DFT results

Within a collision-limit estimate on ωB97M(2)//PBE0-D3(BJ), the gas-phase reaction GeF4(OMe2) → GeF4 + Me2O (remark: not checked against measurements) is found to have a maximum possible log10 k∞ at 200 °C, k∞ in s⁻¹ of 12.7. a free-standing (112) film of 5 cation layers cut from tetragonal (P42/nmc) ZrO2 (indexed on a 3.6 × 3.6 × 5.2 Å cell, bare, held to its symmetry) was studied in LDA on r²SCAN+rVV10 geometries (remark: not checked against measurements), where its polymorph energy of the bulk from which the slab was cut, measured from the monoclinic (P21/c) bulk equals 54.7 meV per cation. The reaction SiH3* → SiH2* + H* (decomposition of an adsorbed fragment; the group's H moves to a surface C atom that is two bonds from its site) at two neighbouring top atoms (C-SiH3 and bare C) on otherwise H-covered 4H-SiC(000-1) (0.98 nm² supercell) was studied in r²SCAN+rVV10, where its E_ZPE(TS) − E_ZPE(initial state) equals -0.10 eV and its ZPE(final state) − ZPE(initial state) equals 0.03 eV. Within RPBE//rev-vdW-DF2, surface-bound SiIOCH3 on silicon-terminated TaSi2(10-12) (remark: the same calculation in rev-vdW-DF2 missed its lab check; a pose with a barely broken bond is lower; some starts fell apart, so it may be short-lived) is found to have a formation energy relative to CH4(g), H2O(g), SiH4(g), HI(g) and H2(g) of 0.03 eV. Within r²SCAN+rVV10, vacancy-compensated Al-doped Pca2₁ Hf0.5Zr0.5O2, Al on 6.25% of cation sites and vacancies on 1.56% of O sites (0% biaxial strain relative to the polar phase's (111) plane, lowest-energy orientation for this phase, one Hf15Zr15Al2O63 SQS cell) is found to have a mean atomic charge of Al from Bader analysis of 2.59 e, a mean atomic charge of Hf from Bader analysis of 2.73 e, a mean atomic charge of Zr from Bader analysis of 2.69 e and a mean atomic charge of O from Bader analysis of -1.37 e. Within r2SCAN, an additional Pb atom in porous low-k organosilicate (SiCOH) containing two CH3 groups for every three Si (+1 charge state, Fermi level at the middle of the gap, averaged over supercells using the most stable site in each) (remark: not checked against measurements; the glass is a bond-switching model) is found to have a heat of solution relative to bulk Pb of 2.01 eV and a solution energy (atomic Pb reference) of -0.80 eV. The reaction MoO2Br2 → MoO2Br* + Br* at a full inhibitor layer of acetylacetone (enol) (bound by Hacac → C5H7O2* + ½ H2; 3.4 per nm²), less one molecule per cell, on TiN(100) (clean surface) (1.78 nm² surface unit cell, gas-phase pressure of 10 Pa) was studied in transition-state theory on optB88-vdW//r²SCAN+rVV10 (remark: not checked against measurements; from a constrained structure, not a true saddle; the adsorbed precursor is ionized, so this holds only at about one per cell; the top may be a constrained point on the way into the layer; with estimated vibrations), where its base-10 logarithm of the per-site net rate in s⁻¹ at 250 °C, assuming no competing reactions equals 4.1, its base-10 logarithm of the per-site net rate in s⁻¹ at 400 °C, assuming no competing reactions equals 4.0 and its base-10 logarithm of the per-site net rate in s⁻¹ at 550 °C, assuming no competing reactions equals 3.8. Within r²SCAN+rVV10//rev-vdW-DF2, HCOO on ethylbenzene-modified Mo(110) (1.7 ethylbenzene molecules nm⁻²) (1.75 nm² cell, PhEt: ethylbenzene) (remark: the same calculation in rev-vdW-DF2 missed its lab check on clean surfaces; the search may have missed a lower arrangement of the layer) is found to have a reaction energy to form it from the gases H2O, CH4 and H2 of -0.23 eV. The reaction Ge (second layer) + Si (top layer) → Ge (top layer) + Si (second layer) (direct exchange between the top two layers; the two bonded atoms swap places directly, with no adatom or vacancy to help) on Si(001)-(2×1):H at an in-plane strain of −3.0% (2.22 nm² supercell) was studied in transition-state theory on r²SCAN+rVV10 (remark: not checked against measurements), where its log10 of k in 1/s for the activated step at a temperature of 400 °C equals -10.8, its log10 of k in 1/s for the activated step at a temperature of 600 °C equals -5.0, its log10 of k in 1/s for the activated step at a temperature of 800 °C equals -1.4 and its log10 of k in 1/s for the activated step at a temperature of 1000 °C equals 1.1. Within r2SCAN, a Ga atom (with a share of the trapped electrons; neighbours O at 1.86, 1.89 and 1.97 Å; nearest metal In at 2.77 Å; 1.41 Å from the defect) at an O vacancy holding one H (charge -1; as H on metal; the missing O was bonded to 1 In and 2 Ga; nearest metals Ga at 1.4 Å, In at 1.9 Å, Ga at 2.1 Å, In at 3.4 Å and Ga at 3.5 Å) in amorphous indium gallium zinc oxide with an atomic ratio of In:Ga:Zn = 1:4:1 (remark: such values missed their lab check; a learned potential made the glass; metals trap two of the electrons, and in HSE06 such forms are almost never as stable as charge +1) is found to have a ⁷¹Ga QCC (C_Q) of -17.8 MHz and an electric field gradient asymmetry parameter of 0.75. Within HSE06 on r²SCAN geometries, a Ga atom (bonded to 5 O at 1.87 to 2.16 Å) in a-Ga2O3 (pristine, quenched model 1) (remark: such values missed their lab check; a learned potential made the glass; the sign means little, as η is near 1) is found to have a ⁷¹Ga QCC (C_Q) of 18.1 MHz. Interstitial Ag in Zr [P63/mmc] was studied in r2SCAN, where its Ag magnetic moment equals 0.0 Bohr magnetons, its Ω_rel equals 20.4 Å3 and its shortest silver-zirconium distance equals 2.56 Å. the reaction Ru(cymene)(tmm)* → Ru(CH2C(CH)CH2)(cymene)* + H* on Ru(0001) (cymene: p-cymene, tmm: trimethylenemethane) was studied in RPBE//rev-vdW-DF2 (remark: the path may rise further; only an estimate, as no saddle converged; the reactant is unbound in this method, so this means little; the top lies below the separated reactants or products), where its reaction barrier measured from the adsorbed reactant equals -0.12 eV. A free-standing (111) slab, 1.78 nm thick, of Ir [Fm-3m] (8 atomic layers thick, top surface covered by an ordered nitrogen overlayer at 7.8 atoms nm⁻², T = 300 K, current ∥ [10-1]) was studied in PBEsol + non-self-consistent spin-orbit coupling on rescaled r²SCAN geometries (remark: not checked against measurements), where its width-normalised ballistic conductance for a chemical potential shift of -0.2 eV equals 30.4 G₀/nm, its width-normalised ballistic conductance for a chemical potential shift of -0.1 eV equals 31.1 G₀/nm, its width-normalised ballistic conductance for a chemical potential shift of +0.1 eV equals 30.0 G₀/nm and its width-normalised ballistic conductance for a chemical potential shift of +0.2 eV equals 29.9 G₀/nm. Within HSE06 on r²SCAN geometries, an O atom (bonded to 4 In; 3.85 Å from the defect) at an O vacancy holding one H (charge +1; as H on metal; the missing O was bonded to 4 In; nearest metals In at 2.0 Å, In at 2.1 Å, In at 2.4 Å, In at 2.4 Å and In at 3.7 Å) in a-In2O3 (remark: such values missed their lab check; a learned potential made the glass; the sign means little, as η is near 1) is found to have a ¹⁷O quadrupole coupling constant (C_Q) of -1.59 MHz. Within r²SCAN+rVV10, the etch step (*O)SiF3 + HF(g) → *OH + SiF4(g) (HF breaking the last Si-O back bond, with a neighbouring group of the surface as the proton's relay; once the site has reacted with 1 HF) on amorphous SiO2 surface bearing 4.1 OH per square nanometre (reactant-state bonds at one Si centre: r(Si–F) = 1.56/1.57/1.57 Å, r(Si–O) = 1.59 Å, cell area = 1.45 nm²) (remark: this method missed its lab check on barriers; a higher saddle may lie on the way; a lower path may exist; one patch of a glass that a learned potential made; one site of one small amorphous model; the saddle covers only a later part of the step; the surface is metastable, as it has a lower form) is found to have an energy barrier from the adsorbed state of 2.30 eV and a TS energy relative to separated reactants of 1.53 eV.